{"formula": "Mo (molybdenum)", "sg": "Pm-3n, cubic", "xc": "DFT-r2SCAN", "DOS at EF [per eV per atom]": 0.52}
{"formula": "RbCoPuCl6", "sg": "C2", "xc": "r²SCAN+U+rVV10", "volume [Å³ per atom]": 30.8}
{"formula": "lanthanum platinum gallium silicide (La2Pt4Ga3Si)", "sg": "P-4m2, tetragonal", "xc": "DFT-r2SCAN", "remark": "elastically unstable", "stiffness coefficient c11 [GPa]": 180, "stiffness coefficient c12 [GPa]": 72.8, "stiffness coefficient c13 [GPa]": 130, "stiffness coefficient c33 [GPa]": 173, "stiffness coefficient c44 [GPa]": 49.5, "stiffness coefficient c66 [GPa]": -13.5}
{"formula": "CeNi2Sb2", "sg": "P4/nmm", "xc": "DFT-r2SCAN", "theoretical density [g/cm^3]": 8.37}